Relaxed structures from a DFT study of interstitial Ni at the P core of the Lomer edge dislocation in GaP (F-43m)

They can include metastable forms and reference structures, such as a clean host or a free molecule. Learned potentials proposed many of the starting structures, and made any amorphous part.

The defect in the dipole's cell (Ga280NiP280, charge +1, net moment 1 μB), relaxed in r2SCAN:
561
Lattice="19.1433 -19.3605 -1.9294 19.1434 19.3605 1.9258 0 0 15.4207" pbc="T T T"
Ga 19.175 -17.298 -0.004
P 17.369 -15.868 -0.002
P 21.189 -15.916 -0.004
Ga 19.66 -11.767 -0.008
Ga 23.496 -11.804 -0.004
Ga 15.908 -11.674 -0.006
Ga 12.146 -11.514 -0.004
P 25.492 -10.454 -0.003
P 21.595 -10.387 -0.005
P 10.207 -10.26 -0.002
P 14.076 -10.265 -0.004
P 17.817 -10.336 -0.005
Ga 8.289 -6.424 0
Ga 12.122 -6.422 -0.002
Ga 15.872 -6.309 -0.004
Ga 19.591 -6.223 -0.003
Ga 23.445 -6.208 -0.003
Ga 27.375 -6.12 -0.002
Ga 31.323 -6.115 -0.002
P 10.205 -5.174 -0.001
P 6.463 -5.022 0
P 13.95 -5.022 -0.003
P 17.655 -4.84 -0.002
P 21.463 -4.827 -0.002
P 25.347 -4.769 -0.003
P 33.348 -4.762 -0.003
P 29.346 -4.65 -0.002
Ga 8.987 -1.197 0
Ga 11.423 -1.202 -0.001
Ga 5.321 -0.786 0
Ga 15.091 -0.787 -0.002
Ga 1.47 -0.711 -0.001
Ga 18.941 -0.712 -0.002
Ga 22.822 -0.668 -0.002
Ga 35.872 -0.67 -0.004
Ga 26.772 -0.574 -0.002
Ga 31.92 -0.584 -0.004
P 18.801 -18.64 1.926
Ga 17.6 -14.493 1.913
Ga 21.405 -14.547 1.921
P 23.413 -13.2 1.922
P 19.554 -13.129 1.919
P 15.839 -12.995 1.922
Ga 10.207 -8.972 1.925
Ga 14.069 -8.975 1.924
Ga 17.822 -8.998 1.923
Ga 21.597 -9 1.922
Ga 25.482 -9.023 1.924
Ga 29.353 -9.021 1.927
P 8.272 -7.712 1.926
P 12.142 -7.711 1.925
P 15.942 -7.625 1.923
P 19.686 -7.592 1.923
P 23.525 -7.614 1.922
P 27.412 -7.56 1.924
Ga 10.203 -3.899 1.926
Ga 6.565 -3.714 1.928
Ga 13.847 -3.714 1.924
Ga 17.465 -3.484 1.925
Ga 21.278 -3.453 1.925
Ga 25.211 -3.372 1.924
Ga 33.481 -3.371 1.932
Ga 29.345 -3.215 1.927
P 8.457 -2.437 1.925
P 11.954 -2.443 1.925
P 4.916 -2.123 1.927
P 15.497 -2.124 1.926
P 19.279 -2.062 1.926
P 23.133 -2.031 1.925
P 35.561 -2.028 1.928
P 27.139 -1.927 1.923
P 31.547 -1.93 1.943
Ga 7.867 1.836 1.926
Ga 12.546 1.833 1.926
Ga 3.892 2.019 1.926
Ga 16.522 2.017 1.926
Ga 20.381 2.062 1.925
Ga 24.164 2.123 1.922
Ga 34.53 2.11 1.93
Ga 27.701 2.566 1.929
Ga 31.003 2.555 1.931
P 10.208 2.99 1.926
P 5.998 3.332 1.926
P 14.415 3.329 1.927
P 18.368 3.443 1.926
P 22.185 3.495 1.925
P 25.758 3.765 1.926
P 32.944 3.761 1.926
P 29.355 4.107 1.928
Ga 8.273 7.425 1.926
Ga 12.146 7.427 1.927
Ga 16.06 7.56 1.927
Ga 19.9 7.592 1.927
Ga 23.65 7.684 1.926
Ga 27.412 7.846 1.923
P 10.209 8.895 1.927
P 14.064 8.915 1.927
P 17.963 8.975 1.927
P 21.741 9.023 1.927
P 25.481 9.093 1.925
Ga 19.963 13.139 1.926
Ga 23.683 13.051 1.927
Ga 16.108 13.158 1.927
P 18.091 14.538 1.926
P 21.9 14.522 1.926
Ga 19.193 -17.29 3.848
P 17.404 -15.838 3.842
Ga 19.661 -11.766 3.849
Ga 23.496 -11.806 3.85
P 25.491 -10.458 3.848
P 21.595 -10.387 3.85
Ga 23.437 -6.214 3.849
Ga 22.811 -0.665 3.848
Ga 26.746 -0.564 3.835
P 24.635 0.792 3.849
Ga 33.045 5.092 3.847
P 31.284 6.569 3.85
P 21.203 -15.91 3.85
Ga 15.911 -11.674 3.85
Ga 12.147 -11.513 3.853
P 10.208 -10.26 3.853
P 14.078 -10.265 3.852
P 17.819 -10.336 3.851
Ga 8.29 -6.425 3.854
Ga 12.122 -6.424 3.853
Ga 15.871 -6.311 3.851
Ga 19.587 -6.226 3.851
Ga 27.363 -6.126 3.851
Ga 31.332 -6.111 3.872
P 10.206 -5.175 3.853
P 6.465 -5.022 3.855
P 13.949 -5.023 3.852
P 17.653 -4.84 3.853
P 21.457 -4.828 3.852
P 25.334 -4.773 3.85
P 33.356 -4.753 3.871
P 29.332 -4.648 3.857
Ga 8.987 -1.2 3.852
Ga 11.426 -1.205 3.851
Ga 5.326 -0.785 3.854
Ga 15.089 -0.787 3.852
Ga 1.478 -0.709 3.854
Ga 18.936 -0.711 3.852
Ga 35.884 -0.662 3.855
Ga 31.905 -0.603 3.907
P 7.434 0.515 3.853
P 12.982 0.51 3.854
P 3.528 0.674 3.854
P 16.888 0.672 3.853
P 20.757 0.718 3.852
P 34.054 0.786 3.866
P 28.227 1.284 3.859
P 30.47 1.279 3.865
Ga 10.21 4.461 3.852
Ga 6.161 4.719 3.852
Ga 14.257 4.717 3.854
Ga 18.158 4.811 3.852
Ga 21.972 4.853 3.853
Ga 25.662 5.084 3.855
Ga 29.351 5.362 3.85
P 8.253 5.977 3.852
P 12.166 5.976 3.853
P 16.148 6.158 3.852
P 20.014 6.222 3.853
P 23.724 6.36 3.854
P 27.418 6.567 3.851
Ga 14.073 10.347 3.857
Ga 17.958 10.364 3.855
Ga 21.735 10.363 3.854
Ga 25.488 10.384 3.853
P 23.616 11.736 3.853
P 12.14 11.815 3.862
P 16.029 11.755 3.856
P 19.87 11.769 3.853
Ga 18.274 15.911 3.855
Ga 22.09 15.878 3.854
P 20.276 17.301 3.854
P 18.834 -18.63 5.78
Ga 17.601 -14.492 5.78
Ga 21.408 -14.546 5.779
P 23.415 -13.199 5.779
P 19.556 -13.128 5.779
P 15.842 -12.993 5.78
Ga 10.208 -8.972 5.781
Ga 14.069 -8.975 5.78
Ga 17.821 -8.999 5.779
Ga 21.595 -9.001 5.779
Ga 25.476 -9.032 5.775
Ga 29.351 -9.032 5.781
P 8.273 -7.712 5.782
P 12.142 -7.711 5.781
P 15.941 -7.625 5.779
P 19.685 -7.593 5.779
P 23.522 -7.616 5.778
P 27.404 -7.571 5.774
Ga 10.204 -3.903 5.781
Ga 6.57 -3.716 5.783
Ga 13.846 -3.715 5.779
Ga 17.457 -3.485 5.78
Ga 21.255 -3.455 5.78
Ga 25.144 -3.376 5.772
Ga 33.543 -3.358 5.81
Ga 29.105 -3.286 5.789
P 8.462 -2.438 5.779
P 11.952 -2.444 5.779
P 4.927 -2.121 5.782
P 15.492 -2.123 5.781
P 19.266 -2.06 5.781
P 23.098 -2.026 5.779
P 35.611 -2.021 5.786
P 27.039 -1.92 5.767
Ga 7.874 1.837 5.78
Ga 12.546 1.833 5.781
Ga 3.903 2.022 5.78
Ga 16.522 2.018 5.781
Ga 20.381 2.064 5.78
Ga 24.167 2.123 5.781
Ga 34.58 2.163 5.754
Ga 27.709 2.562 5.79
Ga 31.009 2.582 5.781
P 10.21 2.992 5.78
P 6.006 3.334 5.78
P 14.416 3.33 5.782
P 18.368 3.445 5.781
P 22.187 3.494 5.781
P 25.764 3.762 5.784
P 32.955 3.776 5.775
P 29.351 4.119 5.778
Ga 8.272 7.421 5.78
Ga 12.147 7.422 5.781
Ga 16.066 7.553 5.779
Ga 19.903 7.588 5.78
Ga 23.651 7.684 5.781
Ga 27.413 7.847 5.78
P 10.208 8.888 5.78
P 14.07 8.902 5.776
P 17.967 8.969 5.779
P 21.742 9.023 5.781
P 25.482 9.094 5.78
Ga 23.685 13.05 5.782
Ga 19.967 13.137 5.782
Ga 16.111 13.158 5.786
P 18.097 14.536 5.784
P 21.904 14.521 5.781
P 31.671 -1.89 5.923
Ga 19.193 -17.29 7.712
P 21.203 -15.91 7.709
P 17.403 -15.838 7.717
Ga 19.661 -11.766 7.709
Ga 23.496 -11.805 7.708
Ga 15.911 -11.673 7.71
Ga 12.147 -11.513 7.709
P 25.491 -10.456 7.708
P 21.595 -10.387 7.708
P 10.208 -10.26 7.709
P 14.078 -10.265 7.709
P 17.819 -10.335 7.708
Ga 8.292 -6.426 7.71
Ga 12.122 -6.425 7.708
Ga 15.869 -6.311 7.707
Ga 19.582 -6.227 7.708
Ga 23.425 -6.218 7.708
Ga 27.303 -6.152 7.707
Ga 31.356 -6.169 7.709
P 10.207 -5.175 7.709
P 6.468 -5.022 7.711
P 13.947 -5.022 7.708
P 17.649 -4.84 7.708
P 21.449 -4.828 7.708
P 25.311 -4.763 7.708
P 29.337 -4.78 7.71
P 33.382 -4.794 7.708
Ni 30.404 -2.82 7.712
Ga 8.988 -1.205 7.709
Ga 11.431 -1.211 7.708
Ga 5.337 -0.785 7.71
Ga 15.088 -0.787 7.708
Ga 1.502 -0.706 7.71
Ga 18.934 -0.71 7.708
Ga 22.81 -0.663 7.708
Ga 35.936 -0.652 7.706
Ga 26.757 -0.571 7.708
Ga 32.135 -0.429 7.706
P 7.442 0.517 7.709
P 12.98 0.51 7.71
P 3.543 0.678 7.709
P 16.887 0.673 7.709
P 20.756 0.719 7.709
P 24.641 0.788 7.709
P 34.186 0.884 7.705
P 28.258 1.268 7.707
P 30.508 1.306 7.708
Ga 10.21 4.461 7.709
Ga 6.162 4.719 7.709
Ga 14.258 4.716 7.709
Ga 18.159 4.811 7.709
Ga 21.972 4.853 7.709
Ga 25.661 5.087 7.708
Ga 33.05 5.092 7.707
Ga 29.354 5.362 7.707
P 8.253 5.976 7.709
P 12.168 5.975 7.709
P 16.149 6.157 7.709
P 20.015 6.222 7.709
P 23.724 6.361 7.708
P 27.42 6.567 7.708
P 31.287 6.568 7.707
Ga 14.086 10.327 7.704
Ga 17.966 10.356 7.707
Ga 21.738 10.361 7.709
Ga 25.489 10.384 7.708
P 16.039 11.741 7.706
P 23.618 11.736 7.709
P 12.154 11.781 7.703
P 19.874 11.767 7.708
Ga 18.306 15.91 7.712
Ga 22.104 15.877 7.709
P 20.298 17.303 7.71
P 31.671 -1.889 9.49
P 18.801 -18.639 9.635
Ga 17.6 -14.493 9.646
Ga 21.405 -14.546 9.638
P 23.414 -13.2 9.636
P 19.554 -13.128 9.64
P 15.84 -12.995 9.639
Ga 10.208 -8.972 9.638
Ga 14.069 -8.975 9.637
Ga 17.821 -8.998 9.636
Ga 21.594 -9.001 9.637
Ga 25.476 -9.031 9.64
Ga 29.351 -9.032 9.635
P 8.273 -7.712 9.638
P 12.142 -7.711 9.637
P 15.941 -7.625 9.636
P 19.684 -7.593 9.636
P 23.522 -7.615 9.637
P 27.404 -7.57 9.641
Ga 10.204 -3.903 9.637
Ga 6.57 -3.715 9.639
Ga 13.846 -3.715 9.635
Ga 17.457 -3.485 9.636
Ga 21.254 -3.455 9.636
Ga 25.143 -3.375 9.643
Ga 33.543 -3.356 9.605
Ga 29.104 -3.288 9.63
P 8.463 -2.437 9.638
P 11.952 -2.443 9.639
P 4.927 -2.121 9.637
P 15.492 -2.122 9.637
P 19.265 -2.06 9.637
P 23.097 -2.026 9.637
P 35.611 -2.021 9.627
P 27.039 -1.92 9.649
Ga 7.874 1.837 9.638
Ga 12.545 1.833 9.638
Ga 3.903 2.022 9.639
Ga 16.522 2.018 9.637
Ga 20.381 2.064 9.637
Ga 24.167 2.123 9.636
Ga 27.709 2.562 9.625
Ga 31.009 2.581 9.635
P 10.21 2.992 9.638
P 6.006 3.334 9.637
P 14.415 3.329 9.638
P 18.368 3.445 9.637
P 22.187 3.494 9.637
P 25.764 3.762 9.632
P 32.955 3.776 9.638
P 29.351 4.119 9.637
Ga 8.271 7.421 9.637
Ga 12.149 7.421 9.637
Ga 16.066 7.553 9.637
Ga 19.903 7.588 9.637
Ga 23.651 7.684 9.636
Ga 27.413 7.847 9.636
P 10.208 8.885 9.637
P 14.071 8.903 9.637
P 17.968 8.969 9.637
P 21.743 9.023 9.637
P 25.482 9.094 9.636
Ga 23.689 13.049 9.638
Ga 16.131 13.136 9.637
Ga 19.976 13.134 9.637
P 18.108 14.531 9.636
P 21.91 14.521 9.636
Ga 34.579 2.162 9.658
Ga 31.332 -6.111 11.544
P 33.356 -4.753 11.544
Ga 31.905 -0.605 11.506
P 34.053 0.786 11.546
P 30.469 1.278 11.55
Ga 19.175 -17.297 11.564
P 17.369 -15.868 11.562
P 21.19 -15.915 11.563
Ga 19.66 -11.767 11.567
Ga 23.495 -11.805 11.565
Ga 15.908 -11.674 11.566
Ga 12.146 -11.514 11.566
P 25.49 -10.458 11.567
P 21.594 -10.387 11.565
P 10.207 -10.26 11.566
P 14.076 -10.265 11.565
P 17.817 -10.336 11.565
Ga 8.29 -6.424 11.566
Ga 12.121 -6.423 11.564
Ga 15.871 -6.31 11.562
Ga 19.587 -6.225 11.564
Ga 23.437 -6.213 11.565
Ga 27.363 -6.127 11.565
P 10.206 -5.174 11.566
P 6.465 -5.021 11.566
P 13.948 -5.022 11.563
P 17.652 -4.839 11.563
P 21.457 -4.827 11.563
P 25.334 -4.772 11.565
P 29.332 -4.649 11.561
Ga 8.986 -1.201 11.568
Ga 11.427 -1.206 11.567
Ga 5.326 -0.785 11.566
Ga 15.088 -0.787 11.565
Ga 1.478 -0.709 11.565
Ga 18.936 -0.711 11.566
Ga 22.811 -0.665 11.569
Ga 35.884 -0.662 11.558
Ga 26.745 -0.564 11.581
P 7.434 0.515 11.565
P 12.981 0.511 11.566
P 3.528 0.674 11.565
P 16.888 0.672 11.565
P 20.757 0.718 11.565
P 24.634 0.792 11.568
P 28.226 1.284 11.555
Ga 10.21 4.461 11.566
Ga 6.161 4.719 11.566
Ga 14.258 4.716 11.566
Ga 18.159 4.811 11.566
Ga 21.972 4.853 11.565
Ga 25.662 5.084 11.561
Ga 33.045 5.092 11.566
Ga 29.351 5.362 11.565
P 8.252 5.976 11.566
P 12.167 5.975 11.566
P 16.149 6.157 11.566
P 20.015 6.222 11.565
P 23.724 6.36 11.563
P 27.418 6.567 11.565
P 31.284 6.569 11.564
Ga 14.086 10.327 11.571
Ga 17.966 10.356 11.568
Ga 21.738 10.361 11.565
Ga 25.49 10.384 11.565
P 16.039 11.741 11.568
P 23.618 11.735 11.565
P 12.154 11.781 11.572
P 19.875 11.767 11.565
Ga 18.306 15.91 11.561
Ga 22.104 15.877 11.564
P 20.299 17.304 11.561
P 18.79 -18.644 13.491
Ga 17.585 -14.511 13.49
Ga 21.399 -14.549 13.49
P 23.409 -13.202 13.491
P 19.543 -13.139 13.49
P 15.834 -13.002 13.491
Ga 10.206 -8.97 13.492
Ga 14.069 -8.973 13.491
Ga 17.822 -8.996 13.49
Ga 21.598 -8.998 13.491
Ga 25.482 -9.023 13.491
Ga 29.353 -9.021 13.488
P 8.271 -7.711 13.493
P 12.141 -7.71 13.492
P 15.941 -7.623 13.49
P 19.687 -7.591 13.491
P 23.526 -7.613 13.492
P 27.412 -7.56 13.492
Ga 10.203 -3.9 13.493
Ga 6.565 -3.714 13.494
Ga 13.847 -3.714 13.49
Ga 17.465 -3.484 13.491
Ga 21.278 -3.453 13.491
Ga 25.211 -3.372 13.491
Ga 33.48 -3.37 13.482
Ga 29.346 -3.216 13.49
P 8.457 -2.437 13.495
P 11.953 -2.443 13.495
P 4.916 -2.123 13.492
P 15.497 -2.124 13.492
P 19.278 -2.062 13.492
P 23.133 -2.031 13.492
P 35.561 -2.028 13.485
P 27.138 -1.927 13.493
P 31.547 -1.93 13.471
Ga 7.867 1.836 13.493
Ga 12.545 1.834 13.493
Ga 3.892 2.019 13.493
Ga 16.522 2.018 13.493
Ga 20.38 2.063 13.494
Ga 24.164 2.124 13.495
Ga 34.53 2.11 13.482
Ga 27.7 2.566 13.486
Ga 31.003 2.555 13.484
P 10.208 2.991 13.493
P 5.999 3.333 13.492
P 14.416 3.33 13.494
P 18.367 3.445 13.493
P 22.185 3.495 13.494
P 25.758 3.765 13.49
P 32.943 3.76 13.487
P 29.355 4.107 13.487
Ga 8.271 7.422 13.494
Ga 12.147 7.422 13.494
Ga 16.065 7.553 13.496
Ga 19.903 7.589 13.494
Ga 23.651 7.683 13.492
Ga 27.413 7.846 13.493
P 10.208 8.888 13.494
P 14.07 8.902 13.498
P 17.967 8.969 13.495
P 21.743 9.022 13.493
P 25.482 9.093 13.493
Ga 19.967 13.137 13.492
Ga 23.685 13.051 13.493
Ga 16.11 13.158 13.487
P 18.097 14.537 13.489
P 21.904 14.521 13.491
P 7.429 0.514 15.42
P 12.983 0.51 15.42
P 3.522 0.672 15.42
P 16.891 0.671 15.42
P 20.763 0.716 15.419
P 24.647 0.787 15.419
P 34.046 0.784 15.416
P 28.228 1.289 15.418
P 30.469 1.284 15.418
Ga 10.208 4.461 15.421
Ga 6.158 4.718 15.42
Ga 14.257 4.717 15.421
Ga 18.158 4.811 15.421
Ga 21.97 4.855 15.42
Ga 25.661 5.086 15.419
Ga 33.042 5.08 15.417
Ga 29.354 5.351 15.418
P 8.251 5.976 15.421
P 12.166 5.976 15.422
P 16.148 6.158 15.423
P 20.013 6.223 15.421
P 23.723 6.361 15.419
P 27.422 6.561 15.418
P 31.284 6.562 15.417
Ga 14.073 10.347 15.418
Ga 17.958 10.364 15.42
Ga 21.735 10.363 15.42
Ga 25.487 10.386 15.419
P 23.615 11.737 15.42
P 12.14 11.815 15.413
P 16.029 11.755 15.418
P 19.87 11.769 15.42
Ga 18.274 15.911 15.417
Ga 22.09 15.878 15.419
P 20.276 17.301 15.417
